r2SCAN+rVV10 with HSE06 band edges run on zinc-blende indium arsenide (F4̄3m), Ru on the In site (Ru(In)), growth conditions chosen to minimise the dopant's formation energy, chemical potentials of -0.34 eV (Ru) and -0.19 eV (In) referenced to the elements (remark: not checked against measurements) finished: formation energy at the VBM for charge state +1 = 1.90 eV, formation energy (E_F = E_g/2) = 2.11 eV
transition-state theory on rev-vdW-DF2//r2SCAN+rVV10 run on clean Si(001)-2×1 capped by two atomic layers of Ge, reaction BH3(g) → BH2* + H* (dissociative adsorption) at the two atoms of one dimer (bare Ge and bare Ge), surface supercell of 2.36 nm² (remark: r2SCAN+rVV10 missed its lab check on barriers) finished: log10(k/s⁻¹) from the adsorbed state at 400 °C = 11.8, log10(k/s⁻¹) from the adsorbed state at 600 °C = 12.1, log10(k/s⁻¹) from the adsorbed state at 800 °C = 12.3, log10(k/s⁻¹) from the adsorbed state at 1000 °C = 12.5
RPBE//rev-vdW-DF2 run on the reaction SiClF* → SiCl* + F* on Si-terminated C54-TiSi2(111) precovered with 17.6 Si per nm², 1.36 nm² cell (remark: the surface itself rearranges; the layer rearranges into a lower form than its reference; the layer has a lower arrangement that the search missed; the search may have missed a lower arrangement of the layer) finished: activation energy from the adsorbed reactant = 1.12 eV
r2SCAN+rVV10 run on OH-terminated α-cristobalite SiO₂(101), 4.9 single SiOH/nm², reaction O-H* + SiMe3Cl + NMe3 → O-SiMe3* + NMe3·HCl (first ligand exchange), surface supercell of 1.63 nm² (remark: not checked against measurements) finished: E_coads of both molecules before reaction, negative = bound = -1.47 eV, energy of the separated products relative to the separated reactants = -1.01 eV, reaction energy for the lowest-energy site found, between separated reactants and separated products = -1.09 eV, energy of reaction from isolated reactants to adsorbed products, before any product desorbs = -1.42 eV, energy needed to release the adsorbed product into the gas phase = 0.41 eV
r2SCAN+rVV10 run on pristine Ru(0001), N atom (in C8H24N4Ta; bonded to 2 C and Ta; N-C 1.44 to 1.46 Å, N-Ta 2.05 Å) of reacted Ta(NMe2)5 (split into C8H24N4Ta (on Ru) and C2H6N (on Ru)), at a coverage of 0.99/nm² (remark: other products may be lower) finished: height above the topmost non-hydrogen atom of the adsorbate-free surface = 3.1 Å
r2SCAN-D4//PBE0-D3(BJ) run on gas-phase reaction LaCp2(SH) → LaCp2 + SH (remark: not checked against measurements) finished: enthalpy of bond dissociation at 298 K = 385.4 kJ mol⁻¹
r²SCAN run on single H atom inserted into amorphous Ta₅₀N₃₂O₁₈, avg. across cells (remark: not checked against measurements; a learned potential made the glass) finished: zero-point correction to the solution energy at the most stable site (from H2 gas) = 0.08 eV, zero-point correction to the activation energy of permeation (from H2 gas) = 0.08 eV, zero-point correction to the activation energy of diffusion = -0.01 eV
GGA-PBEsol run on otherwise uncovered (001) face of silicon in its 2×1 reconstruction, band of the Ge-H stretch of GeH bonded to three Si (one mode per cell) at the reacting site before the step Cl* + H* → HCl(g) (at the two atoms of one dimer (Si-Cl and Ge-H)), simulation cell of 2.4 nm² (remark: not checked against measurements) finished: per-cell infrared absorption intensity for light polarized normal to the surface = 14 km/mol
r2SCAN-D4//PBE0-D3(BJ) run on the gas-phase reaction InCl2(SH) → InCl2 + SH (remark: not checked against measurements) finished: enthalpy of bond dissociation at 298 K = 282.2 kJ mol⁻¹
HSE06 on r2SCAN geometries run on Ru_i in a-SiOCN:H (11% H), charge state -1, E_F at midgap, averaged over the lowest-energy site of each cell (remark: not checked against measurements; the glass is a bond-switching model) finished: solution energy relative to a free Ru atom = -1.94 eV
PBE0-D3(BJ)/SMD//B3LYP-D4 run on the aqueous cleavage of the Si-N bond of SiF3-N(SiH3)2 (a cluster model of silicon nitride) by OH⁻, 3 further explicit waters, etchant at 1 mol/L, associative path (remark: this method missed its lab check; ωB97M-V's Si-N barriers are far below those from measured etch rates) finished: Gibbs free energy barrier at 25 °C (largest rise from the reactants or any preceding minimum) = 82.1 kJ mol⁻¹, decadic logarithm of the Eyring–Polanyi rate per bond in s⁻¹ at 25 °C with etchant at 1 mol dm⁻³ = -1.6
CCSD(T) with measured sublimation enthalpies and rev-vdW-DF2's formation energy of the solid run on the reaction Ru(tmm)(CO)3(g) + SiH3N(CH3)2(g) → RuSi(s) + CH3NCH2(g) + 4/3 CH3CCH(g) + 3 CO(g) + 7/3 H2(g), tmm: trimethylenemethane finished: ΔH_r at 298 K = 3.09 eV
PBE0-D3(BJ)//ωB97X-D3(BJ) run on gas-phase ion-pair formation e⁻ + ZnCl(OMe) → Zn(OMe)⁺ + Cl⁻ + e⁻ (remark: not checked against measurements) finished: thermodynamic threshold (T = 0 K) = 9.29 eV
PBE0-D3(BJ)/SMD//B3LYP-D4 with 12 explicit outer waters run on the aqueous half-reaction [Co(H3SiO4)(H2O)5]²⁺ + e⁻ ⇌ [Co(H3SiO4)(H2O)5]⁺, ligand, in any protonation state: silicate (remark: the method's mean absolute error on like measurements is 0.19 V) finished: standard electrode potential vs SHE = 1.92 V
scalar-relativistic MP2 run on isolated neutral Ge–Hf diatomic system, lowest electronic state found, relative to the separated-atom limit (remark: not checked against measurements; lacks spin-orbit coupling, which matters here; less sure, as one determinant describes the pair poorly) finished: interaction energy ΔE_int at 1.6 Å = 10.26 eV, interaction energy ΔE_int at 2 Å = -0.848 eV
r2SCAN-D4/SMD//B3LYP-D4 with 12 explicit outer waters run on reaction of [Fe(H₂O)₆]²⁺ with C₂H₃N₃ in water to give [Fe(C₂H₃N₃)(H₂O)₅]²⁺ and H₂O, ligand, in any protonation state: 1,2,4-triazole (remark: the same calculation in ωB97M-V/SMD missed its lab check; the method's mean absolute error on like measurements is 1.9 log units) finished: decadic logarithm of the complexation constant at 25 °C = 3.9
r2SCAN+rVV10 run on a shorted capacitor of wurtzite Al0.75Sc0.25N (0001) between Si-ended NiSi2(111) electrodes, 8 cation planes thick, ordered alloy with zigzag chains of the rarer cation, fluorite-type NiSi2 strained to fit the film, abrupt single-domain model, at the interface that the polarization points toward (remark: not checked against measurements) finished: areal number density of film Sc to electrode Si contacts = 8.4 per nm², minimum Sc(film)–Si(electrode) interatomic distance d_min = 3.08 Å, ⟨d⟩ of Sc(film)–Si(electrode) contacts = 3.10 Å
DD-PBE0 run on Cl on O's site in amorphous In-Ga-Zn oxide (In:Ga:Zn = 2:1:1), mean over sites, Fermi level at the conduction band minimum, against ½Cl2 and ½O2 (remark: a learned potential made the glass; not checked against measurements) finished: ΔE_f (charge +1) = 2.35 eV
HSE06 at r2SCAN's lattice run on cubic scandia, vacancy–N defect pair (V(Sc)–N(O)), charge +2, C1 symmetry, local vibrational mode: the 2nd highest of 3, an asymmetric O-N-O stretch (remark: its lab check passed, but had no case like this) finished: harmonic vibrational frequency = 1339 1/cm
PBE0-D3(BJ)//ωB97X-D3(BJ) run on gas-phase dissociation Hthd → (CH3)3CC(O)CHC(OH)C(CH2)(CH3)2 + H, parent molecule: 2,2,6,6-tetramethyl-3,5-heptanedione (enol) (remark: not checked against measurements) finished: D_0 = 4.19 eV
LAK run on N on O's site in a stack of amorphous Al2O3 between Pt(111) electrodes, 1.1 Å from the electrode's outer plane at interface 1, at a site bonded to 2 Al + 1 Pt, 9.9×10¹³ per cm² (remark: one site in one model; the defect moves or rebonds away from this site; includes a wider rearrangement of the stack; another form of the defect shifts it differently; run without spin; only its sign was checked against measurements) finished: shift of the metal/oxide barrier for electrons (positive toward higher effective work function) = -0.02 eV
LAK on r2SCAN geometries run on amorphous GaZnO_x (Ga/Zn = 1/1), Ga atom (bonded to 4 O; 3.13 Å from the defect) at interstitial H (charge -1; as H on metal; nearest metals Zn at 1.6 Å, Zn at 1.9 Å, Ga at 2.2 Å, Ga at 3.0 Å and Ga at 3.1 Å) (remark: such values missed their lab check; a learned potential made the glass; usually not the lowest form at this charge) finished: gallium-71 quadrupolar coupling C_Q = -15.1 MHz
ωB97M-V/SMD//B3LYP-D4 run on the aqueous oxidation of the Si-Si bond of Si(SiH3)(OH)2-SiH3 (a cluster model of silicon) by HO2⁻, 3 further explicit waters, etchant at 1 mol/L, multistep oxidation (remark: this method missed its lab check) finished: gas-phase electronic term ΔE‡_gas of the Gibbs energy of activation at 25 °C = 33.7 kJ mol⁻¹, continuum solvation term of the activation Gibbs energy ΔG‡ at 25 °C = -11.6 kJ mol⁻¹, ΔZPE‡ at 25 °C = 0.9 kJ mol⁻¹, thermal enthalpy contribution to the Gibbs free energy of activation at 25 °C = -2.1 kJ mol⁻¹, −TΔS contribution to ΔG‡ at 25 °C = 6.3 kJ mol⁻¹
LAK on r2SCAN geometries run on non-crystalline In–Ga–Zn oxide with [In]:[Ga]:[Zn] = 2:1:2, O atom (bonded to 2 In and 2 Zn; 3.08 Å from the defect) at an O vacancy (charge 0; the missing O was bonded to 3 In and 1 Ga; nearest metals Ga at 1.8 Å, In at 2.0 Å, In at 2.4 Å, In at 2.5 Å and Ga at 3.5 Å) (remark: such values missed their lab check; a learned potential made the glass) finished: ¹⁷O quadrupolar coupling constant C_Q = 1.92 MHz